Experimentally, CuCl (F-43m) has a formation enthalpy of -137.2 kJ/mol.
Task: estimate the PET-MAD-S 1.6 (machine-learned potential) result for beta-CuCl.
Answer: formation energy -0.6 eV per atom

Q: What does PBE give for SnGe3O8 (Cmmm) (remark: doubtful: it includes the strain energy of another functional's geometry)?
A: The formation energy is -1.6 eV per atom.

Task: estimate the PBEsol result for monoclinic ZrGeO4 (C2/m, no. 12).
Answer: formation energy -2.5 eV per atom

In the lab, Cu3Sn (Pmmn) shows a formation enthalpy of -32.8 kJ/mol (orthorhombic Cu3Ti type).
Task: estimate the MACE-MPA-0 (machine-learned potential) result for Cu3Ti-type Cu3Sn.
Answer: formation energy 0.0 eV per atom

Task: estimate the MS2 result for cubic RbKZn2F6 (Fm-3m, no. 225) (remark: doubtful: it includes the strain energy of another functional's geometry).
Answer: formation energy -2.4 eV per atom

Task: estimate the PBEsol result for KScCuO3 (Imm2).
Answer: formation energy -1.8 eV per atom

Task: estimate the LDA result for cubic RhCo (Pm-3m, no. 221) (remark: not the ground state).
Answer: formation energy 0.3 eV per atom

In the lab, Fe4N (P-43m) shows a formation enthalpy of -11.1 kJ/mol (cubic, 298 K).
Q: What does PBE give for Fe4N (P-43m)?
A: The formation energy is 0.2 eV per atom.